Computed values

r2SCAN run on CuIn4SnS8 in R3m finished: copper phonon band centre = 94 1/cm, indium phonon band centre = 114 1/cm, tin phonon band centre = 116 1/cm, sulfur phonon band centre = 230 1/cm
r2SCAN run on Ga2MoO4(SeO3)2 in Pnma finished: gallium phonon band centre = 226 1/cm, molybdenum phonon band centre = 278 1/cm, selenium phonon band centre = 264 1/cm, oxygen phonon band centre = 460 1/cm
r2SCAN+rVV10 run on Sr₂CaS₃ in P3̄m1, trigonal finished: strontium phonon band centre = 126 1/cm, calcium phonon band centre = 178 1/cm, sulfur phonon band centre = 209 1/cm
r2SCAN run on BiZrO₄ in P1̄, triclinic finished: bismuth phonon band centre = 128 1/cm, zirconium phonon band centre = 212 1/cm, oxygen phonon band centre = 398 1/cm
r2SCAN+U run on LiSrCoF₆ in P2₁/c, monoclinic finished: lithium phonon band centre = 346 1/cm, strontium phonon band centre = 136 1/cm, cobalt phonon band centre = 281 1/cm, fluorine phonon band centre = 276 1/cm
r2SCAN run on Ca₈N₄Se in F4̄3m, cubic finished: calcium phonon band centre = 197 1/cm, nitrogen phonon band centre = 341 1/cm, selenium phonon band centre = 127 1/cm
r2SCAN run on Ba2IrO6 in P63mc finished: average phonon frequency ⟨ω⟩ = 298 1/cm, equivalent Debye temperature for the first phonon frequency moment = 571 K, maximum phonon gap width Δω_max = 60 1/cm, phonon zero-point energy EZP = 55.4 meV atom⁻¹, isochoric specific heat capacity (298 K) = 0.323 J/(g K)
r2SCAN+rVV10 run on CuAuIn₂Te₄ in I4̄, tetragonal finished: average phonon frequency ⟨ω⟩ = 108 1/cm, equivalent Debye temperature for the first phonon frequency moment = 207 K, maximum phonon gap width Δω_max = 10 1/cm, phonon zero-point energy EZP = 20.1 meV atom⁻¹, isochoric specific heat capacity (298 K) = 0.194 J/(g K)
r2SCAN+rVV10 run on 1T-HfTe2 in P-3m1 finished: hafnium phonon band centre = 93 1/cm, tellurium phonon band centre = 111 1/cm
r2SCAN run on cesium tungstate in Pnma, orthorhombic finished: cesium phonon band centre = 59 1/cm, tungsten phonon band centre = 184 1/cm, oxygen phonon band centre = 406 1/cm
r2SCAN+U run on FeInF₆ in P3̄1c, trigonal finished: iron phonon band centre = 281 1/cm, indium phonon band centre = 179 1/cm, fluorine phonon band centre = 299 1/cm
r2SCAN run on NiAs-type CrTe in P63/mmc finished: chromium phonon band centre = 141 1/cm, tellurium phonon band centre = 97 1/cm
r2SCAN run on copper thiochromite in Fd3̄m, cubic finished: copper phonon band centre = 151 1/cm, chromium phonon band centre = 213 1/cm, sulfur phonon band centre = 270 1/cm
r2SCAN run on magnesium tetraphosphide in P2₁/c, monoclinic finished: magnesium phonon band centre = 217 1/cm, phosphorus phonon band centre = 303 1/cm
r2SCAN run on YCuHfS4 in Imma finished: average phonon frequency ⟨ω⟩ = 196 1/cm, equivalent Debye temperature for the first phonon frequency moment = 376 K, maximum phonon gap width Δω_max = 0 1/cm, phonon zero-point energy EZP = 36.5 meV atom⁻¹, isochoric specific heat capacity (298 K) = 0.348 J/(g K)
r2SCAN+U run on perovskite rubidium cobalt fluoride finished: average phonon frequency ⟨ω⟩ = 217 1/cm, equivalent Debye temperature for the first phonon frequency moment = 416 K, maximum phonon gap width Δω_max = 0 1/cm, phonon zero-point energy EZP = 40.3 meV atom⁻¹, isochoric specific heat capacity (298 K) = 0.557 J/(g K); vs experimental value: Debye temperature = 397.3 K (perovskite (cubic), 295 K, from elastic constants, from room-temperature elastic constants, Hill average)